DFT results

Compound & Symmetry & Case & Method & Remark & Integrated spin magnetization in the atom's Voronoi volume [electrons] \\
\hline
diamond cubic Si & Fd$\bar{3}$m & $\mathrm{Ga_{Si}}$-$\mathrm{Fe_{i}}$ associate, charge 0, spin 3/2, about C3v symmetry, nucleus: Si with 4 Si at 2.35 to 2.39 Å and 1 Fe at 2.79 Å, 2.79 Å from the atom with the most spin, mean of 3 alike & DD-PBE0 on HSE06 geometries & - & -0.015 \\
4H-SiC & - & $\mathrm{B_{C}}$-$\mathrm{F_{i}}$ associate, 4H polytype, charge +1, spin 1/2, on the quasi-cubic site of C, about Cs symmetry, nucleus: Si with 3 C at 1.87 to 1.90 Å and 1 B at 1.92 Å, 1.92 Å from the atom with the most spin, mean of 2 alike & PBEsol on HSE06 geometries & - & 0.019 \\
m-HfO$_{2}$ & - & $\mathrm{Si_{Hf}}$-$\mathrm{H_{i}}$ associate, charge 0, spin 1/2, about C1 symmetry, nucleus: Hf with 7 O at 2.04 to 2.24 Å, 3.37 Å from the atom with the most spin & PBEsol on HSE06 geometries & this charge is never the stable one & 0.008 \\
alpha-quartz SiO2 & P3221 & N on O's site next to interstitial Cu, charge -1, spin 1/2, about C1 symmetry, nucleus: Si with 4 O at 1.65 to 1.74 Å and 1 Cu at 2.31 Å, 2.31 Å from the atom with the most spin & r2SCAN on HSE06 geometries & this charge is never the stable one & 0.233 \\